First-principles data

| Formula | Space group | System | Theory | Remark | Result |
|---|---|---|---|---|---|
| bare α-Fe2O3(01-12) | - | reaction Fe(acac)3* + 3 H* (on O) → Fe vacancy holding 3 H + Fe(acac)3(g) at a top Fe atom (originally bonded to 5 O), 1.35 nm² cell | rev-vdW-DF2//r²SCAN+rVV10 | not checked against measurements; a state may be metastable; another spin state is close in energy; crowded by its periodic images | desorption energy (E_des) of the etch product 2.32 eV |
| gas-phase dissociative electron attachment e⁻ + Mg(tBu)Cl → MgCl⁻ + tBu | - | - | r²SCAN-D4//ωB97X-D3(BJ) | not checked against measurements | minimum energy thermochemically required for the reaction at 0 K 0.29 eV |
| gas-phase dissociative ionization e⁻ + InMeBr → InBr + CH3⁺ + 2 e⁻ | - | - | ωB97M-V//ωB97X-D3(BJ) | not checked against measurements | minimum energy thermochemically required for the reaction at 0 K 10.37 eV |
| amorphous In-Ga-Zn-O (In:Ga:Zn = 10:1:1) | - | O atom (of a hydroxyl; neighbours In at 2.15 Å (which has 5 O), In at 2.17 Å (6 O), In at 2.35 Å (5 O); H at 0.986 Å; 0.99 Å from the defect) at interstitial H (charge -1; as a hydroxyl; nearest metals In at 2.4 Å, In at 2.5 Å, In at 2.6 Å, In at 2.7 Å and In at 2.9 Å) | HSE06 on r²SCAN geometries | such values missed their lab check; a learned potential made the glass; the structure isn't a minimum in HSE06; it may ionize in a larger cell; metals trap two of the electrons, and in HSE06 such forms are almost never as stable as charge +1; includes a lasting rearrangement of the glass | oxygen-17 quadrupolar coupling C_Q -5.21 MHz; η (EFG) 0.35 |
| otherwise H-covered Si(001)-2×1 | - | band of the umbrella of SiH3 bonded to Si (2 modes per cell) at the reacting site after the step Si2H6(g) → SiH3* + SiH3* (at the two atoms of one dimer (bare Si and bare Si)), 2.4 nm² cell | DFT-PBEsol | the product may have lower forms | intensity-weighted mean harmonic frequency 803 cm⁻¹ |
| the aqueous oxidation of the Ge-Si bond of Ge(SiH3)(OH)2-SiH3 (a cluster model of SiGe) by HO2⁻ | - | 3 further explicit waters, etchant at 1 mol/L, multistep oxidation | LC-ωPBE-D3(BJ)/SMD//B3LYP-D4 | this method missed its lab check | Gibbs energy of the fourth transition state relative to the separated reactants (Ge-O forms and O-O breaks, 25 °C) 63.2 kJ/mol; free energy of the product complex with respect to the isolated reactants at 25 °C -451.9 kJ/mol |
| substrate-free HfO2 film 8 cation layers thick, cut parallel to the (110) plane of the monoclinic P21/c crystal | - | adsorbate-free | HSE06 on r²SCAN+rVV10 geometries | not checked against measurements; the k-mesh can miss a band edge | ionisation potential averaged over the two faces 6.76 eV; electron affinity χ (two-surface average) 1.57 eV; calculated band gap (counting any surface states) 5.2 eV |
| rhombohedral LaAlO3 | R-3c | N on O's site, in its lowest form at each charge | DD-r²SCAN | rough, as the host's stress is far from linear; the supercell may bias an open shell's anisotropy; not checked against measurements | lowest eigenvalue of the elastic dipole tensor in charge state 0 (positive for lattice expansion) -0.2 eV; intermediate eigenvalue of the elastic dipole tensor in charge state 0 (positive for lattice expansion) 4.2 eV; largest eigenvalue of the defect force-dipole tensor at charge 0 (positive when the defect expands the lattice) 6.1 eV |
| C14 Laves phase ZrRe2 | - | r2SCAN-optimized geometry | PBEsol + Boltzmann transport with a constant mean free path | not checked against measurements | transverse Lorentz-force magnetoresistance Δρ/ρ (mean over three axes, B × MFP = 100 T nm) 1.1 %; transverse Lorentz-force magnetoresistance Δρ/ρ (mean over three axes, B × MFP = 1000 T nm) 34 %; orbital LMR at B × MFP = 100 T nm (mean of three axes) 0.35 %; orbital LMR at B × MFP = 1000 T nm (mean of three axes) 7.4 % |
| Cu(111) at a terrace loading of 1.1 Br/nm² | - | etch step *Cu + *Br → CuBr(g) (the Cu is an adatom, and takes Br from the terrace), 0.88 nm^2 surface supercell | transition-state theory on rev-vdW-DF2//r²SCAN+rVV10 | not checked against measurements; the products lie above the transition state | log10(k [s⁻¹]) of the activated step at 25 °C 10.7; log10(k [s⁻¹]) of the activated step at 250 °C 11.4; log10(k [s⁻¹]) of the activated step at 600 °C 11.8 |
| polar orthorhombic Hf0.5Zr0.5O2 (space group 29) with cation-site Cd at 9.38% and compensating O vacancies on 4.69% of the O sublattice | - | zero external stress, single Zr15Hf14Cd3O61 SQS cell, lowest-lying free (unconstrained) switching path found, 32-f.u. cell | HSE06 on r²SCAN+rVV10 geometries | the polar phase is strongly distorted; a more distorted form of the stress-free polar phase is lower; the saddle is unconfirmed | calculated band gap (at the transition state) 4.9 eV |
| MeOH adsorbed on bare hexagonal La2O3(0001) | - | molecular adsorption, coverage 0.83 nm⁻² | r²SCAN+rVV10 | at best metastable, as a reacted form is lower in r2SCAN+rVV10 | shortest bond from adsorbate O to surface La 2.64 Å; shortest bond from adsorbate H to surface La 2.60 Å; shortest H···O hydrogen-bond distance in O-H···O, adsorbate as donor 1.66 Å; largest change in oxygen-hydrogen bond length on adsorption 0.040 Å; largest change in carbon-hydrogen bond length on adsorption 0.003 Å; largest change in carbon-oxygen bond length on adsorption 0.001 Å |
| bare Ru(0001) | - | methoxo(methyl)bis(methylcyclopentadienyl)hafnium adsorbed on a full inhibitor layer of pyridine (bound by pyridine → pyridine*; 2.5 per nm²), less one molecule per cell,, 1.57 nm² cell | transition-state theory on r²SCAN+rVV10 | not checked against measurements; with estimated vibrations | Arrhenius activation energy of molecular desorption at 250 °C 1.66 eV; log10 A (s⁻¹), molecular desorption, 250 °C 21.4; log10 of the rate coefficient for molecular desorption in s⁻¹ at 150 °C 1.6; log10 of the rate coefficient for molecular desorption in s⁻¹ at 250 °C 5.4; log10 of the rate coefficient for molecular desorption in s⁻¹ at 350 °C 7.9 |
| amorphous In-Ga-Zn-O (In:Ga:Zn = 1:2:1) | - | O atom (neighbours Ga at 1.85 Å (which has 3 O), Ga at 1.85 Å (4 O), Zn at 2.00 Å (4 O); 2.86 Å from the defect) at an O vacancy (charge +1; the missing O was bonded to 1 In, 2 Ga and 1 Zn; nearest metals Ga at 1.8 Å, Zn at 2.3 Å, Ga at 2.4 Å, In at 2.5 Å and Ga at 3.6 Å) | HSE06 on r²SCAN geometries | a learned potential made the glass; this form is never the stable one in HSE06 | s-orbital spin population in the atom's PAW sphere 0.006 electrons; p-orbital spin population in the atom's PAW sphere 0.062 electrons |
| gaseous CF2=C=CF2 | - | name: tetrafluoroallene | PBE0-D3(BJ)//ωB97X-D3(BJ) | not checked against measurements | E(neutral) − E(anion) at the anion's equilibrium geometry 1.96 eV |
| clean TiN(100) | - | surface Ti atom (bonded to 4 N, and to N of the adsorbate; 0.2 Å below the adsorbate-free surface's top heavy atom; one of 2 alike) beside adsorbed atomic N, θ = 0.86 nm⁻² | RPBE ΔSCF on r²SCAN+rVV10 geometries | its lab check passed, but had no case like this; a bond of the surface opens | ΔBE(Ti 2p3/2) vs. the substrate peak -0.10 eV |